{"compound": "Fm-3m RbBr(100) on R-3c IrF3(10-11)", "method": "r2SCAN+rVV10", "ideal work of separation [J m-2]": 0.627, "smallest cross-interface atomic separation [Å]": 2.44, "dipole-induced potential shift at the interface [eV]": -4.10}
{"compound": "tetragonal InGaSb2 (100) [zincblende (110)]/orthorhombic perovskite YScO3 (001) interface, fit 2", "method": "r2SCAN+rVV10", "ideal work of separation [J m-2]": 0.766, "smallest cross-interface atomic separation [Å]": 1.94, "dipole-induced potential shift at the interface [eV]": 1.32}
{"compound": "Cr (110)/C-terminated antiperovskite-type Ti3AlC (111)", "method": "r2SCAN+rVV10", "ideal work of separation [J m-2]": 4.77, "adhesion work (no more than twice the surface energy of the metal) [J m-2]": 4.77, "contact angle θ [°]": 58.5, "equilibrium interfacial distance d0 [Å]": 1.18}
{"compound": "rhombohedral KErTe2 (10-14)/cubic CdTe (110) interface", "method": "r2SCAN+rVV10", "ideal work of separation [J m-2]": 0.393, "smallest cross-interface atomic separation [Å]": 2.88, "dipole-induced potential shift at the interface [eV]": -0.329}